With DFT-r2SCAN, we obtain for Na3Pd4As4 (Pmmm) an avg. imaginary dielectric constant from band-to-band transitions (800–2500 nm) of 29.3, a volume-normalized absorption cross-section of a small spherical particle in water, averaged over λ = 700–1350 nm of 9.1 μm² per μm³ and a volume-normalized absorption cross-section of a small spherical particle in water, averaged over λ = 400–700 nm of 28.8 μm² per μm³.
With DFT-r2SCAN, we obtain for MgPtSn (P63mc) an avg. imaginary dielectric constant from band-to-band transitions (800–2500 nm) of 19.6, a volume-normalized absorption cross-section of a small spherical particle in water, averaged over λ = 700–1350 nm of 4.2 μm² per μm³ and a volume-normalized absorption cross-section of a small spherical particle in water, averaged over λ = 400–700 nm of 24.1 μm² per μm³.
With DFT-r2SCAN, we obtain for IrInSn (F-43m) an avg. imaginary dielectric constant from band-to-band transitions (800–2500 nm) of 17.2, a volume-normalized absorption cross-section of a small spherical particle in water, averaged over λ = 700–1350 nm of 6.0 μm² per μm³ and a volume-normalized absorption cross-section of a small spherical particle in water, averaged over λ = 400–700 nm of 23.0 μm² per μm³.
With DFT-r2SCAN, we obtain for ZnAl (R-3m) an avg. imaginary dielectric constant from band-to-band transitions (800–2500 nm) of 57.2, a volume-normalized absorption cross-section of a small spherical particle in water, averaged over λ = 700–1350 nm of 1.3 μm² per μm³ and a volume-normalized absorption cross-section of a small spherical particle in water, averaged over λ = 400–700 nm of 3.7 μm² per μm³.
With DFT-r2SCAN, we obtain for K2MgPd2 (P4/nmm) an avg. imaginary dielectric constant from band-to-band transitions (800–2500 nm) of 10.7, a volume-normalized absorption cross-section of a small spherical particle in water, averaged over λ = 700–1350 nm of 14.3 μm² per μm³ and a volume-normalized absorption cross-section of a small spherical particle in water, averaged over λ = 400–700 nm of 66.1 μm² per μm³.
Calculations on YZrSe2 (R-3m) with DFT-r2SCAN yield an avg. imaginary dielectric constant from band-to-band transitions (800–2500 nm) of 53.9, a volume-normalized absorption cross-section of a small spherical particle in water, averaged over λ = 700–1350 nm of 3.4 μm² per μm³ and a volume-normalized absorption cross-section of a small spherical particle in water, averaged over λ = 400–700 nm of 53.5 μm² per μm³.
Calculations on LiY2Ti2O5S2 (Immm) with DFT-r2SCAN yield an avg. imaginary dielectric constant from band-to-band transitions (800–2500 nm) of 2.8, a volume-normalized absorption cross-section of a small spherical particle in water, averaged over λ = 700–1350 nm of 7.8 μm² per μm³ and a volume-normalized absorption cross-section of a small spherical particle in water, averaged over λ = 400–700 nm of 1.2 μm² per μm³.
With DFT-r2SCAN, we obtain for ε-FeSi-type nickel monosilicide an avg. imaginary dielectric constant from band-to-band transitions (800–2500 nm) of 43.2, a volume-normalized absorption cross-section of a small spherical particle in water, averaged over λ = 700–1350 nm of 3.8 μm² per μm³ and a volume-normalized absorption cross-section of a small spherical particle in water, averaged over λ = 400–700 nm of 16.9 μm² per μm³.